Simulation summary

## trigonal Mg3IrZn8 (P3m1), silver substituting for magnesium (next to 4 Mg and 12 Zn), substitution level 1/9
DFT-HSE06 results
substitution energy: -0.1 eV

## tetragonal MgCuIn4 (I4/mcm), cadmium substituting for magnesium, substitution level 1/4
SevenNet-l3i5 (machine-learned potential) results
substitution energy: 0.2 eV

## TaRuPd2 (P4/mmm), Hf substituting for Ta, 1 in 8
vdW-DF3-opt1 results
remark: doubtful: it includes the strain energy of another functional's geometry
substitution energy: -1.0 eV

## Ta2NbW3C6 (Cm), Hf substituting for W (site 2 of 3), 1 in 6
DFT-r2SCAN results
remark: doubtful
substitution energy: 0.2 eV

## monoclinic Pd3Ni5Ge4 (Pm), platinum substituting for palladium (site 1 of 3), substitution level 1/6
DFT-r2SCAN results
substitution energy: 0.1 eV

## orthorhombic B5P2As2Sb (Imm2), carbon substituting for boron (next to 2 As and 2 Sb), substitution level 1/25
DFT-HSE06 results
remark: doubtful: it includes the strain energy of another functional's geometry
substitution energy: 2.8 eV

## orthorhombic magnesium aluminate (Cmcm), titanium substituting for magnesium, substitution level 1/6
r²SCAN+rVV10 results
substitution energy: 1.9 eV

## orthorhombic TiNb3Mo4 (Pmmm), tantalum substituting for niobium (site 1 of 2), substitution level 1/12
DFT-HSE06 results
substitution energy: -0.1 eV

## Ti2In (Cmcm), Ga substituting for In, 1 in 12
optPBE-vdW results
remark: doubtful: it includes the strain energy of another functional's geometry
substitution energy: -0.5 eV

## trigonal Hf2ZrSnSe8 (P3m1), sulfur substituting for selenium (site 2 of 8), substitution level 1/24
r²SCAN+D3(BJ) results
substitution energy: -0.4 eV

## L12 Pt3Ag (Pm-3m), Ta substituting for Pt, 1 in 24
SevenNet-l3i5 (machine-learned potential) results
substitution energy: -2.2 eV

## monoclinic In4S3Se2Te (Cm), arsenic substituting for selenium (site 1 of 2), substitution level 1/6
r²SCAN+D3(BJ) results
substitution energy: 1.8 eV

## orthorhombic In2AlSb3 (Cmc21), magnesium substituting for aluminum, substitution level 1/4
vdW-DF2 results
remark: doubtful: it includes the strain energy of another functional's geometry
substitution energy: -0.7 eV

## monoclinic hafnium(IV) nitride (C2/m), lutetium substituting for hafnium (site 2 of 2), substitution level 1/12
DFT-PBEsol results
substitution energy: 1.8 eV

## Ba2SrCa (F-43m), Cd substituting for Ca, 1 in 8
r²SCAN+SOC results
substitution energy: -0.1 eV

## RuPt2Al4 (R-3m), Ag substituting for Pt, 1 in 8
DFT-PBEsol results
substitution energy: 2.1 eV